* Mg₂AuSn [P4/mmm, #123]: PBEsol heat of formation -0.39 eV atom⁻¹
* Au₂Ag₃ [Immm, #71]: SevenNet-l3i5 (machine-learned potential) heat of formation -0.05 eV atom⁻¹
* Ti₅Pt₃ [P4̄m2, #115]: PET-OMat-S (machine-learned potential) heat of formation -0.80 eV atom⁻¹
* SrAu4P2 [R-3m]: SCAN (remark: doubtful: it includes the strain energy of another functional's geometry) heat of formation -0.34 eV atom⁻¹
* SrCu4As2 [R-3m]: TM heat of formation -0.38 eV atom⁻¹
* Ta₂NbTi₃C₃ [P3m1, #156]: LDA heat of formation -0.62 eV atom⁻¹
* HfZr₂TiN₄ [Pmm2, #25]: r2SCAN heat of formation -1.90 eV atom⁻¹
* KAgF₂ [P6₃/mmc, #194]: PBEsol heat of formation -1.76 eV atom⁻¹
* Rb2CdF6 [Fm-3m]: MS-PBEl heat of formation -1.81 eV atom⁻¹
* Mg₃CdF₈ [Immm, #71]: PBEsol heat of formation -3.16 eV atom⁻¹
* SnSi₂O₆ [Ima2, #46]: MS0 (remark: doubtful: it includes the strain energy of another functional's geometry) heat of formation -2.41 eV atom⁻¹
* Na₂TlNbO₄ [I4̄2m, #121]: RPA@r²SCAN heat of formation -2.12 eV atom⁻¹
* Ga₃AlSbAs₃ [Pmm2, #25]: HSE06 (remark: doubtful: it includes the strain energy of another functional's geometry) heat of formation -0.41 eV atom⁻¹
* CuZr₂N [R3̄m, #166]: PBEsol heat of formation -0.95 eV atom⁻¹
* BaAuIn₃ [I4mm, #107]: PBEsol+D3(BJ) (remark: doubtful: it includes the strain energy of another functional's geometry) heat of formation -0.50 eV atom⁻¹
* Ta₄Rh [I4/m, #87]: SevenNet-l3i5 (machine-learned potential) (remark: doubtful: it relaxed to a cell whose proportions differ from the given one's by over 8%) heat of formation -0.22 eV atom⁻¹
* Y₃PdAl₃Si₂ [P6̄2m, #189]: PET-OMat-S (machine-learned potential) heat of formation -0.83 eV atom⁻¹
* GaIn4As5 [Cm]: r²SCAN+SOC (remark: doubtful: it includes the strain energy of another functional's geometry) heat of formation -0.40 eV atom⁻¹
* HfZr₂ [P6̄2m, #189]: WC (remark: doubtful: it includes the strain energy of another functional's geometry) heat of formation 0.01 eV atom⁻¹
* TaNbWRu [P4mm, #99]: SevenNet-0 (machine-learned potential) heat of formation -0.25 eV atom⁻¹
* Mn₂RhB₂ [Cmmm, #65]: HSE06 heat of formation -0.33 eV atom⁻¹
* MgTiRhTl [F4̄3m, #216]: PET-OMAD-S+D3(BJ) (machine-learned potential) heat of formation -0.24 eV atom⁻¹
* Y₃PtGa₃Si₂ [P6̄2m, #189]: PBEsol heat of formation -0.87 eV atom⁻¹
* CsKGe₂F₆ [Pm, #6]: r²SCAN+D3(BJ)-ATM+SOC heat of formation -2.64 eV atom⁻¹